Relaxed structures from a DFT study of these cases:
- an O vacancy with added F near the interface of amorphous HfO2 on amorphous Al2O3
- an O vacancy near the interface of amorphous HfO2 on amorphous Al2O3

They can include metastable forms and reference structures, such as a clean host or a free molecule. Learned potentials proposed many of the starting structures, and made any amorphous part.

A periodic cell (Al52FHf40O157, charge +1), relaxed in HSE06:
250
Lattice="11 0 0 0 11 0 0 0 23.3476" pbc="T T T"
Al 7.754 5.71 0.032
Al 3.291 7.267 0.066
O 0.759 4.566 0.161
Hf 10.979 6.607 0.259
O 2.264 0.264 0.433
Hf 1.156 9.539 0.356
Hf 4.821 2.277 0.468
O 9.737 3.01 0.488
O 3.714 5.59 0.604
O 7.033 7.224 0.657
Hf 8.195 1.802 0.785
Hf 4.501 10.033 1.032
Hf 7.979 8.933 1.103
O 1.659 7.703 1.223
O 9.935 8.197 1.166
O 4.388 7.896 1.393
O 8.549 10.948 1.447
O 1.01 2.04 1.638
O 7.465 4.975 1.63
Hf 5.348 5.86 1.889
O 6.268 9.817 1.893
O 4.324 1.095 1.967
O 5.05 3.767 1.961
O 10.156 5.649 2.006
Hf 0.073 3.839 2.176
O 0.694 10.003 2.285
O 6.98 1.734 2.52
O 3.238 9.949 2.586
Hf 2.319 0.795 2.727
O 1.633 4.468 3.079
Hf 2.864 8 3.112
Hf 10.605 8.445 3.138
O 8.415 9.062 3.179
O 3.888 6.29 3.35
Hf 8.425 5.28 3.371
Hf 7.373 10.923 3.413
O 9.551 3.503 3.541
O 6.583 6.472 3.522
Hf 5.325 2.656 3.679
O 1.113 7.306 3.752
O 3.511 1.847 4.117
O 9.417 6.995 4.165
O 7.098 3.942 4.341
O 9.005 0.601 4.439
O 1.281 0.897 4.435
O 4.551 4.244 4.621
Hf 2.659 5.127 4.646
Hf 7.485 7.942 4.754
O 6.393 9.758 4.78
O 3.27 8.564 4.949
O 10.735 9.203 4.987
O 6.512 1.519 5.084
Hf 8.432 2.52 5.071
Hf 10.794 0.139 5.483
O 1.93 3.497 5.572
Hf 5.75 5.565 5.654
O 7.787 6.017 5.708
O 5.8 7.584 5.902
O 1.377 6.044 6.045
Hf 10.594 7.183 6.041
O 4.214 0.264 6.08
Hf 2.665 1.623 6.09
O 10.102 5.083 6.105
Hf 4.68 9.281 6.052
O 10.31 2.091 6.184
O 8.595 8.585 6.247
O 3.848 5.853 6.485
O 1.443 0.024 6.806
O 8.135 3.18 6.919
O 4.395 2.808 6.97
Hf 0.671 4.122 7.018
Hf 5.683 1.229 7.187
O 0.962 8.214 7.289
O 9.931 10.634 7.41
O 7.763 0.821 7.459
O 6.331 5.027 7.522
Hf 8.479 5.119 7.472
Hf 7.956 9.833 7.581
Hf 2.581 6.957 7.671
O 5.913 10.121 7.7
O 1.649 2.421 7.827
O 9.659 6.911 7.831
O 3.732 8.694 7.849
Hf 9.452 1.79 8.084
Hf 0.685 9.942 8.349
O 10.111 3.796 8.407
O 1.533 5.327 8.399
Hf 4.922 4.037 8.595
O 3.925 0.797 8.683
O 6.044 2.357 8.894
O 4.155 5.891 9.299
O 0.042 0.813 9.362
O 8.423 9.215 9.36
Hf 4.321 9.927 9.429
O 8.436 5.476 9.521
Hf 2.248 1.66 9.618
O 3.244 3.503 9.668
O 2.161 10.338 9.733
Hf 9.477 7.317 9.842
O 2.267 7.302 9.907
O 0.034 8.679 9.894
O 8.916 2.166 9.988
O 5.815 8.456 10.014
Hf 2.237 5.218 10.277
O 5.901 10.938 10.425
Hf 9.656 4.039 10.499
O 0.857 3.76 10.558
O 5.673 3.98 10.737
Hf 5.608 1.887 10.83
Hf 4.565 7.134 10.861
O 10.584 6.027 10.985
Hf 7.29 9.583 11.061
O 3.659 8.948 11.232
Hf 10.242 0.833 11.29
O 3.736 1.495 11.255
Hf 1.548 8.874 11.332
O 8.426 7.85 11.48
O 1.32 1.429 11.594
O 8.307 0.236 11.753
O 8.319 4.424 12.002
Al 6.603 4.76 11.953
O 3.229 5.948 11.988
O 6.19 6.485 11.981
O 10.215 2.697 12.098
O 0.024 10.097 12.095
Al 0.919 3.16 12.235
O 6.511 2.02 12.639
Al 2.766 1.177 12.733
Al 10.775 6.247 12.745
O 1.133 7.429 12.816
Al 7.526 7.303 12.953
O 6.874 9.056 12.988
O 0.692 4.763 13.107
O 2.142 10.443 13.245
Al 8.161 1.29 13.3
O 2.269 2.876 13.386
O 9.103 6.303 13.535
O 4.282 0.575 13.616
Al 2.719 6.586 13.606
O 9.87 0.724 13.658
O 6.626 4.55 13.739
Al 8.414 4.512 13.919
Al 0.36 10.647 13.873
O 3.535 8.158 13.999
Al 5.668 1.471 14.106
O 8.657 2.78 14.26
Al 3.593 9.982 14.267
O 4.38 5.814 14.404
O 7.05 0.42 14.496
Al 1.544 4.073 14.697
O 6.758 7.26 14.714
Al 6.833 9.653 14.657
O 0.879 1.177 14.921
Al 10.243 2.095 14.901
Al 5.371 4.51 14.904
Al 4.894 7.472 14.991
O 1.981 5.822 15.092
O 10.808 9.61 15.199
O 5.27 2.74 15.296
O 10.848 3.795 15.346
O 5.176 9.434 15.289
O 8.21 9.132 15.639
O 8.456 5.181 15.751
O 3.112 10.822 15.781
Al 8.194 7.265 15.879
O 2.424 3.192 16.009
Al 2.211 1.35 16.052
O 9.966 7.072 16.213
O 9.642 1.183 16.294
Al 9.32 10.385 16.336
Al 10.276 5.196 16.406
Al 0.057 8.44 16.498
F 5.969 4.942 16.563
O 4.271 7.196 16.65
Al 2.325 6.26 16.833
Al 4.314 10.283 17.021
Al 5.571 2.294 17.054
O 7.274 2.864 17.232
O 1.631 7.93 17.162
Al 7.736 4.643 17.3
O 0.73 5.534 17.348
O 5.407 0.623 17.376
Al 8.504 1.634 17.517
O 7.29 7.052 17.457
O 10.368 9.705 17.619
O 8.015 10.957 17.589
O 2.577 1.543 17.758
Al 2.622 3.365 17.809
Al 5.543 7.527 17.811
O 9.565 4.433 17.932
O 3.141 5.179 18.034
O 5.447 9.244 18
O 4.564 3.246 18.093
O 2.933 10.091 18.23
Al 6.769 10.274 18.605
Al 2.061 8.689 18.701
Al 4.734 4.855 18.763
O 1.14 3.522 18.88
Al 0.186 5.04 19.007
O 7.506 5.033 19.038
O 9.093 2.055 19.093
O 5.291 6.481 19.192
Al 10.682 10.414 19.218
Al 2.7 0.549 19.279
Al 7.904 6.952 19.256
O 7.548 8.851 19.432
O 9.605 6.907 19.539
O 0.856 0.667 19.56
Al 8.805 3.832 19.579
O 0.627 9.013 19.692
O 1.014 6.323 19.975
O 3.017 7.968 19.965
O 6.679 0.407 20.055
Al 0.975 2.35 20.178
O 2.749 2.093 20.255
O 9.419 10.772 20.37
Al 8.224 1.265 20.487
O 10.275 4.194 20.531
O 5.107 4.385 20.482
Al 10.883 7.603 20.456
O 3.747 10.704 20.574
O 7.817 3.033 20.833
Al 2.567 6.419 20.819
O 7.176 6.987 20.973
Al 3.709 3.208 21.126
Al 5.648 6.1 21.07
Al 7.179 8.727 21.142
O 2.73 4.68 21.154
Al 3.929 8.947 21.16
Al 5.3 0.299 21.269
O 5.127 2.17 21.481
O 5.615 9.388 21.495
Al 6.384 3.477 21.639
O 4.264 7.013 21.75
O 0.506 2.432 21.919
Al 9.421 10.567 22.107
O 10.959 8.148 22.173
O 8.409 0.99 22.273
Al 10.393 3.901 22.357
O 6.402 5.094 22.411
O 8.272 9.275 22.427
O 1.883 6.511 22.493
O 9.415 5.524 22.733
O 3.109 9.039 22.82
O 10.9 10.951 22.933
O 3.218 3.092 22.952
Al 2.484 4.749 22.968
O 5.245 0.355 23.068
Al 0.941 1.406 23.314
O 6.694 2.773 23.305

A periodic cell (Al52FHf40O157, charge +1), relaxed in HSE06:
250
Lattice="11 0 0 0 11 0 0 0 23.3476" pbc="T T T"
O 6.663 2.831 -0.002
O 0.747 4.571 0.149
Al 7.791 5.736 0.059
Al 3.307 7.267 0.055
Hf 0.003 6.615 0.265
O 2.26 0.278 0.425
Hf 1.155 9.549 0.352
Hf 4.794 2.281 0.475
O 9.713 3.033 0.46
O 3.726 5.582 0.588
O 7.084 7.262 0.644
Hf 8.173 1.829 0.784
Hf 4.513 10.029 1.033
Hf 8.012 8.962 1.102
O 1.675 7.709 1.218
O 9.965 8.223 1.167
O 4.402 7.887 1.391
O 8.556 10.981 1.46
O 0.997 2.047 1.631
O 7.452 4.994 1.64
Hf 5.335 5.851 1.898
O 6.282 9.824 1.889
O 4.318 1.096 1.979
O 5.028 3.771 1.977
O 10.145 5.66 2
Hf 0.061 3.846 2.16
O 0.708 10.012 2.292
O 6.973 1.744 2.531
O 3.243 9.947 2.577
Hf 2.306 0.788 2.72
O 1.616 4.473 3.075
Hf 2.866 7.999 3.103
Hf 10.611 8.454 3.145
O 8.424 9.072 3.181
O 3.881 6.283 3.348
Hf 8.419 5.287 3.383
Hf 7.371 10.932 3.413
O 9.54 3.507 3.531
O 6.574 6.478 3.528
Hf 5.31 2.652 3.684
O 1.115 7.305 3.743
O 3.497 1.843 4.12
O 9.418 7 4.166
O 7.091 3.948 4.348
O 9 0.605 4.447
O 1.272 0.893 4.434
O 4.541 4.242 4.628
Hf 2.646 5.125 4.645
Hf 7.481 7.949 4.752
O 6.388 9.76 4.776
O 3.269 8.564 4.941
O 10.737 9.203 4.996
O 6.506 1.521 5.09
Hf 8.427 2.524 5.07
Hf 10.789 0.139 5.488
O 1.922 3.494 5.57
Hf 5.745 5.567 5.648
O 7.785 6.018 5.705
O 5.801 7.586 5.907
O 1.365 6.04 6.042
Hf 10.58 7.18 6.047
O 4.206 0.259 6.083
Hf 2.658 1.619 6.089
O 10.091 5.076 6.106
Hf 4.673 9.277 6.052
O 10.308 2.094 6.187
O 8.593 8.584 6.247
O 3.84 5.857 6.48
O 1.438 0.018 6.809
O 8.13 3.173 6.921
O 4.385 2.799 6.968
Hf 0.661 4.112 7.016
Hf 5.68 1.222 7.183
O 0.952 8.207 7.291
O 9.926 10.631 7.417
O 7.757 0.812 7.46
O 6.324 5.024 7.516
Hf 8.47 5.113 7.474
Hf 7.95 9.825 7.586
Hf 2.571 6.95 7.671
O 5.907 10.114 7.7
O 1.644 2.414 7.828
O 9.648 6.904 7.835
O 3.721 8.689 7.846
Hf 9.444 1.781 8.085
O 10.107 3.787 8.412
O 1.522 5.32 8.396
Hf 0.682 9.934 8.352
Hf 4.916 4.032 8.588
O 3.926 0.791 8.697
O 6.043 2.353 8.883
O 4.15 5.884 9.299
O 0.043 0.806 9.364
O 8.414 9.202 9.364
Hf 4.314 9.913 9.43
O 8.431 5.462 9.524
Hf 2.243 1.653 9.621
O 3.238 3.497 9.658
O 2.157 10.327 9.737
Hf 9.472 7.304 9.847
O 2.258 7.293 9.906
O 0.027 8.67 9.896
O 8.908 2.152 9.988
O 5.805 8.44 10.016
Hf 2.232 5.207 10.273
O 5.897 10.923 10.425
Hf 9.654 4.021 10.5
O 0.856 3.749 10.572
O 5.665 3.969 10.727
Hf 5.598 1.874 10.812
Hf 4.556 7.12 10.869
O 10.579 6.013 10.992
Hf 7.283 9.566 11.065
O 3.652 8.934 11.235
Hf 10.245 0.809 11.29
O 3.726 1.504 11.257
Hf 1.542 8.854 11.337
O 8.416 7.835 11.48
O 1.315 1.411 11.6
O 8.315 0.207 11.757
Al 6.597 4.743 11.942
O 8.314 4.411 12
O 3.208 5.934 11.986
O 6.183 6.467 11.986
O 10.21 2.673 12.095
O 0.02 10.075 12.101
Al 0.913 3.145 12.25
O 6.52 1.99 12.614
Al 2.758 1.157 12.733
Al 10.765 6.229 12.754
O 1.125 7.408 12.827
Al 7.521 7.286 12.954
O 6.858 9.031 12.992
O 0.661 4.737 13.139
O 2.134 10.416 13.246
Al 8.17 1.268 13.299
O 2.267 2.863 13.396
O 9.088 6.295 13.532
O 4.289 0.515 13.568
Al 2.706 6.56 13.618
O 9.874 0.696 13.67
O 6.602 4.498 13.723
Al 8.398 4.489 13.906
Al 0.364 10.622 13.882
O 3.538 8.135 13.998
Al 5.661 1.426 14.058
O 8.673 2.761 14.251
Al 3.592 9.956 14.255
O 4.356 5.785 14.378
O 7.046 0.394 14.486
Al 1.53 4.055 14.729
O 6.746 7.231 14.723
Al 6.833 9.625 14.661
O 0.897 1.16 14.916
Al 10.254 2.07 14.91
Al 5.311 4.444 14.851
Al 4.89 7.434 14.986
O 1.974 5.8 15.12
O 5.194 2.669 15.245
O 10.833 9.575 15.217
O 5.177 9.409 15.306
O 10.839 3.768 15.398
O 8.227 9.09 15.612
O 8.442 5.174 15.718
O 3.137 10.823 15.768
Al 8.189 7.227 15.878
O 2.434 3.181 16.025
Al 2.225 1.347 16.056
O 9.963 7.043 16.234
O 9.697 1.128 16.302
Al 9.339 10.335 16.327
Al 10.264 5.189 16.441
F 5.951 4.905 16.464
Al 0.075 8.396 16.516
O 4.265 7.177 16.639
Al 2.367 6.189 16.879
Al 5.569 2.204 16.987
O 7.282 2.726 16.951
Al 4.31 10.209 17.001
Al 7.686 4.482 17.174
O 1.637 7.873 17.19
O 5.435 0.535 17.409
O 0.729 5.486 17.391
Al 8.491 1.575 17.451
O 7.302 7.1 17.513
O 8 10.914 17.53
O 10.361 9.657 17.638
O 2.626 1.53 17.757
Al 2.706 3.36 17.835
Al 5.5 7.483 17.834
O 9.434 4.511 17.955
O 3.274 5.11 18.022
O 5.429 9.198 18.036
O 4.645 3.147 18.095
O 2.928 10.065 18.208
Al 6.669 10.392 18.546
Al 2.064 8.67 18.707
O 7.089 4.599 18.823
Al 5.088 4.724 18.756
O 1.161 3.497 18.899
O 8.954 2.084 19.037
Al 0.197 4.993 19.049
O 5.267 6.455 19.21
Al 7.987 7.367 19.184
Al 10.691 10.412 19.219
Al 2.728 0.528 19.26
O 0.882 0.657 19.532
Al 8.672 3.834 19.532
O 9.611 7.031 19.524
O 7.58 9.081 19.467
O 0.65 9.029 19.714
O 6.633 0.479 20.043
O 1.005 6.309 19.992
O 3.02 7.958 19.971
Al 1.024 2.314 20.177
O 2.786 2.069 20.259
O 9.451 10.864 20.371
Al 8.188 1.299 20.488
O 10.182 4.239 20.479
Al 10.917 7.619 20.478
O 5.11 4.382 20.555
O 3.758 10.69 20.559
Al 2.592 6.393 20.798
O 7.183 7.076 20.817
O 7.849 3.067 20.916
Al 5.675 6.141 21.03
Al 3.719 3.219 21.125
O 2.708 4.662 21.158
Al 7.172 8.801 21.163
Al 3.934 8.94 21.166
Al 5.286 0.328 21.281
O 5.128 2.183 21.522
O 5.611 9.417 21.534
Al 6.386 3.517 21.677
O 4.292 7.03 21.752
O 0.485 2.451 21.888
Al 9.422 10.62 22.102
O 10.994 8.164 22.189
O 8.348 0.991 22.282
Al 10.354 3.924 22.313
O 6.488 5.173 22.366
O 8.307 9.299 22.42
O 1.903 6.512 22.484
O 9.434 5.561 22.723
O 3.114 9.046 22.825
O 10.9 10.978 22.934
O 3.185 3.08 22.96
Al 2.475 4.747 22.963
O 5.242 0.369 23.083
Al 0.947 1.433 23.3

A periodic cell (Al52Hf40O158), relaxed in r2SCAN:
250
Lattice="11 0 0 0 11 0 0 0 23.3476" pbc="T T T"
Al 3.312 7.248 0.032
O 0.775 4.558 0.148
Hf 0.003 6.596 0.249
Hf 1.183 9.517 0.332
O 2.325 0.238 0.436
Hf 4.828 2.305 0.443
O 9.734 3.037 0.494
O 3.725 5.575 0.589
O 7.017 7.234 0.649
Hf 8.204 1.816 0.785
Hf 4.507 10.035 1.002
Hf 7.989 8.931 1.11
O 1.68 7.682 1.211
O 9.938 8.178 1.169
O 4.398 7.895 1.367
O 8.56 10.951 1.457
O 1.038 2.026 1.617
O 7.498 4.989 1.589
Hf 5.37 5.875 1.856
O 6.269 9.821 1.888
O 4.347 1.145 1.976
O 5.078 3.791 1.952
O 10.193 5.647 2.008
Hf 0.085 3.821 2.16
O 0.741 9.965 2.287
O 7.006 1.75 2.54
O 3.298 9.962 2.602
Hf 2.339 0.791 2.728
O 1.658 4.444 3.059
Hf 2.882 8.005 3.092
Hf 10.634 8.41 3.13
O 8.423 9.059 3.186
Hf 8.436 5.276 3.334
O 3.912 6.303 3.346
Hf 7.372 10.923 3.404
O 9.558 3.49 3.524
O 6.602 6.476 3.499
Hf 5.308 2.657 3.657
O 1.144 7.258 3.731
O 3.499 1.85 4.125
O 9.419 6.98 4.165
O 7.101 3.963 4.33
O 1.266 0.9 4.424
O 8.992 0.596 4.455
O 4.532 4.238 4.62
Hf 2.637 5.153 4.63
Hf 7.474 7.941 4.747
O 6.386 9.767 4.782
O 3.236 8.575 4.947
O 10.748 9.194 4.974
O 6.487 1.542 5.098
Hf 8.417 2.529 5.061
Hf 10.785 0.133 5.477
O 1.922 3.51 5.568
Hf 5.729 5.563 5.654
O 7.76 6.042 5.743
O 5.768 7.587 5.876
O 1.341 6.046 6.041
Hf 4.655 9.286 6.045
O 4.201 0.271 6.067
Hf 2.65 1.631 6.097
O 10.064 5.071 6.096
Hf 10.553 7.178 6.051
O 10.302 2.104 6.185
O 8.597 8.585 6.24
O 3.822 5.872 6.471
O 1.434 0.022 6.807
O 8.1 3.179 6.914
O 4.367 2.818 6.985
Hf 0.64 4.12 7.007
Hf 5.668 1.24 7.181
O 0.934 8.216 7.289
O 9.916 10.632 7.402
O 7.744 0.823 7.467
O 6.292 5.021 7.528
Hf 8.444 5.114 7.481
Hf 7.937 9.833 7.575
Hf 2.553 6.954 7.67
O 5.893 10.122 7.699
O 1.619 2.424 7.825
O 9.64 6.901 7.842
O 3.708 8.695 7.845
Hf 9.434 1.793 8.086
O 10.078 3.804 8.413
O 1.507 5.321 8.394
Hf 0.664 9.938 8.352
Hf 4.895 4.034 8.623
O 3.885 0.789 8.654
O 6.022 2.353 8.912
O 4.13 5.901 9.293
O 0.01 0.82 9.36
O 8.407 9.227 9.357
Hf 4.298 9.926 9.423
O 8.389 5.479 9.53
Hf 2.224 1.658 9.611
O 3.198 3.513 9.671
O 2.138 10.341 9.735
O 2.216 7.302 9.905
Hf 9.453 7.318 9.851
O 0.003 8.684 9.898
O 8.859 2.173 9.984
O 5.809 8.443 10.007
Hf 2.187 5.226 10.287
O 5.875 10.935 10.42
Hf 9.591 4.041 10.519
O 0.801 3.768 10.552
O 5.629 3.981 10.776
Hf 5.614 1.885 10.858
Hf 4.563 7.121 10.865
O 10.55 6.031 10.995
Hf 7.268 9.586 11.061
O 3.729 1.495 11.233
O 3.648 8.938 11.218
Hf 10.213 0.825 11.288
Hf 1.533 8.869 11.341
O 8.397 7.847 11.482
O 1.3 1.431 11.584
O 8.273 0.247 11.755
O 8.259 4.417 12.038
O 3.217 5.938 11.987
O 6.159 6.474 12.018
O 10.177 2.684 12.1
Al 6.525 4.728 12.058
O -0.001 10.096 12.091
Al 0.887 3.162 12.228
Al 2.759 1.191 12.722
O 6.504 2.058 12.666
Al 10.757 6.252 12.762
O 1.124 7.43 12.812
Al 7.506 7.302 12.967
O 6.853 9.065 12.987
O 0.654 4.755 13.102
O 2.141 10.438 13.213
Al 8.15 1.305 13.316
O 2.259 2.89 13.36
O 4.28 0.6 13.606
O 9.081 6.31 13.551
Al 2.75 6.576 13.615
O 9.851 0.715 13.665
O 6.59 4.558 13.849
Al 0.355 10.646 13.867
Al 8.379 4.517 13.978
O 3.548 8.167 13.969
Al 5.652 1.509 14.145
Al 3.597 9.992 14.248
O 8.653 2.782 14.285
O 4.384 5.823 14.444
O 7.039 0.437 14.502
Al 1.542 4.071 14.696
O 6.757 7.275 14.729
Al 6.837 9.671 14.659
O 0.886 1.176 14.885
Al 10.244 2.096 14.909
Al 4.892 7.488 14.995
Al 5.388 4.568 15.13
O 1.968 5.823 15.07
O 10.827 9.603 15.193
O 5.179 9.453 15.28
O 5.267 2.734 15.362
O 10.848 3.789 15.355
O 8.224 9.148 15.624
O 8.439 5.175 15.792
O 3.112 10.814 15.767
Al 8.201 7.273 15.891
Al 2.206 1.338 16.043
O 2.429 3.177 15.993
O 9.974 7.065 16.206
O 9.674 1.181 16.309
Al 9.329 10.385 16.349
Al 10.263 5.181 16.437
Al 0.067 8.428 16.492
O 4.235 7.278 16.646
O 5.853 4.929 16.849
Al 2.343 6.258 16.814
Al 4.332 10.258 17.006
Al 5.574 2.29 17.113
O 1.636 7.925 17.147
O 7.292 2.835 17.316
Al 7.602 4.673 17.318
O 0.75 5.531 17.334
O 5.428 0.597 17.39
Al 8.547 1.636 17.549
O 7.33 7.113 17.473
O 10.377 9.686 17.621
O 8.044 10.957 17.606
O 2.518 1.517 17.75
Al 2.646 3.346 17.805
Al 5.557 7.513 17.79
O 3.188 5.154 17.948
O 9.618 4.426 17.968
O 5.467 9.232 17.996
O 4.489 3.118 18.196
O 2.954 10.083 18.216
Al 4.883 4.847 18.491
Al 6.768 10.286 18.602
Al 2.088 8.678 18.68
O 1.183 3.52 18.895
Al 0.22 5.024 18.992
O 9.17 2.04 19.12
O 7.575 5.081 19.082
O 5.299 6.49 19.174
Al 10.694 10.395 19.221
Al 2.708 0.534 19.269
Al 7.929 6.982 19.267
O 7.55 8.876 19.462
O 0.861 0.648 19.57
Al 8.847 3.844 19.569
O 9.626 6.975 19.561
O 0.673 9.017 19.694
O 3.05 7.96 19.938
O 1.044 6.321 19.954
O 6.704 0.418 20.064
Al 0.983 2.332 20.176
O 2.749 2.048 20.284
O 5.177 4.367 20.38
O 9.44 10.749 20.385
Al 8.262 1.262 20.496
O 10.308 4.211 20.541
Al 10.931 7.612 20.46
O 3.782 10.686 20.556
O 7.861 3.034 20.832
Al 2.612 6.402 20.776
Al 3.772 3.22 21.003
Al 5.655 6.075 20.984
O 7.192 6.986 20.997
O 2.779 4.67 21.126
Al 3.962 8.931 21.139
Al 7.193 8.726 21.167
Al 5.32 0.306 21.266
O 5.15 2.172 21.46
O 5.635 9.394 21.547
Al 6.402 3.487 21.591
O 4.29 7.002 21.728
O 0.508 2.422 21.918
Al 9.457 10.561 22.122
O 0.007 8.175 22.186
O 8.443 0.987 22.286
Al 10.403 3.897 22.348
O 6.38 5.09 22.392
O 8.303 9.27 22.447
O 1.902 6.493 22.46
O 9.428 5.546 22.723
O 3.117 9.024 22.795
O 3.209 3.061 22.926
Al 2.504 4.724 22.933
O 10.945 10.954 22.939
O 5.264 0.379 23.072
Al 1.024 1.4 23.286
O 6.713 2.78 23.287
Al 7.746 5.735 23.32
